Computed values

At the harmonic transition-state theory on rev-vdW-DF2 level, the reaction Rh(cyclo[CH2CH2CHCHCH2CHCHCH])* → Rh* + cyclo[CH2CH2CHCHCH2CHCHCH]* on Rh(111) (remark: this method missed its lab check on barriers; a much lower path may exist; DFT didn't follow the whole path) shows a log10 k_fwd (s⁻¹) at 200 °C of 1.4, a log10 k_fwd (s⁻¹) at 300 °C of 3.3, a log10 k_fwd (s⁻¹) at 400 °C of 4.5 and a log10 of the reverse reaction rate per site in s⁻¹ at unit coverages and 300 °C of 5.0. According to harmonic transition-state theory on RPBE//rev-vdW-DF2, the reaction Al(N(CH3)2)(CH3)* → Al(N(CH3)2)* + CH3* on Mo(110) has a log10 k_fwd (s⁻¹) at 200 °C of 2.3, a log10 k_fwd (s⁻¹) at 300 °C of 3.8, a log10 k_fwd (s⁻¹) at 400 °C of 4.8 and a log10 of the reverse reaction rate per site in s⁻¹ at unit coverages and 300 °C of 6.1. According to harmonic transition-state theory on optB88-vdW//rev-vdW-DF2, CH3C(CH)(CH3)NH2* + O* → CH3C(C)(CH3)NH2* + OH* on Ru(0001) (remark: the same calculation in rev-vdW-DF2 missed its lab check on barriers) has a log10 of the forward rate constant in s⁻¹ at 200 °C, per site at unit coverages of -1.2, a log10 of the forward rate constant in s⁻¹ at 300 °C, per site at unit coverages of 1.4, a log10 of the forward rate constant in s⁻¹ at 400 °C, per site at unit coverages of 3.1 and a log10 of the reverse reaction rate per site in s⁻¹ at unit coverages and 300 °C of 2.8. At the harmonic transition-state theory on RPBE//rev-vdW-DF2 level, the reaction CHC(C)O* → CCO* + CH* on Ir(211) shows a log10 k_fwd (s⁻¹) at 200 °C of 4.3, a log10 k_fwd (s⁻¹) at 300 °C of 5.9, a log10 k_fwd (s⁻¹) at 400 °C of 7.1 and a log10 of the reverse reaction rate per site in s⁻¹ at unit coverages and 300 °C of 5.0.